Calculated properties

| Crystal | Space group | Method | Shear modulus (Hill average) [GPa] | Young's modulus (Hill average) [GPa] | Energy relative to the Amm2 structure [meV/atom] | Poisson's ratio (Hill average) | Longitudinal speed of sound in a polycrystal [km/s] | Transverse speed of sound in a polycrystal [km/s] |
|---|---|---|---|---|---|---|---|---|
| KLaTi2O6 | Fm-3m | MACE-MPA-0 (machine-learned potential) | 105.6 | 265.4 | 54.83 | 0.257 | 7.971 | 4.559 |